K2LiIrF6 [Fm-3m] by DFT (r2SCAN) → field gradient Vzz (K) 0.00 ×10²¹ V/m², field gradient Vzz (Li) 0.00 ×10²¹ V/m², field gradient Vzz (Ir) 0.00 ×10²¹ V/m², field gradient Vzz (F) 15.5 ×10²¹ V/m², field gradient's asymmetry (F) 0.00